Simulation summary

When 1T-NbS₂ [P3̄m1, No. 164] is calculated with PBE+D3(BJ), the elastic tensor component C13 is 11.82 GPa, the elastic tensor component C33 is 64.05 GPa, the elastic tensor component C44 is 23.70 GPa and the ν (Hill average) is 0.188.

When TiSiO₄ [P3̄m1, No. 164] is calculated with GGA-PBEsol, the elastic tensor component C13 is 90.47 GPa, the elastic tensor component C33 is 215.3 GPa and the elastic tensor component C44 is 20.71 GPa.

We ran GGA-PBE on ScYAl₂O₆ [P3̄m1, No. 164] and found that its elastic tensor component C13 is 142.5 GPa, its elastic tensor component C33 is 281.1 GPa, its elastic tensor component C44 is 130.2 GPa, its ν (Hill average) is 0.286, its aggregate compressional wave velocity V_P is 8.540 km/s and its aggregate shear-wave velocity V_S is 4.679 km/s.

When LiSbS₂ [R3̄m, No. 166] is calculated with GGA-PBEsol, the elastic tensor component C13 is 26.83 GPa, the elastic tensor component C33 is 71.56 GPa, the elastic tensor component C44 is 25.84 GPa, the ν (Hill average) is 0.247, the aggregate compressional wave velocity V_P is 4.702 km/s and the aggregate shear-wave velocity V_S is 2.725 km/s.

When BaSrW2O8 [I-4] is calculated with GGA-PBEsol, the elastic tensor component C13 is 44.83 GPa, the elastic tensor component C33 is 90.64 GPa, the elastic tensor component C44 is 28.42 GPa, the ν (Hill average) is 0.315, the aggregate compressional wave velocity V_P is 4.037 km/s and the aggregate shear-wave velocity V_S is 2.098 km/s.

We ran vdW-DF-C09 on Pb₂Pd [I4/mmm, No. 139] and found that its elastic tensor component C13 is 51.24 GPa, its elastic tensor component C33 is 67.72 GPa, its elastic tensor component C44 is 7.45 GPa, its ν (Hill average) is 0.403, its aggregate compressional wave velocity V_P is 2.558 km/s and its aggregate shear-wave velocity V_S is 1.033 km/s.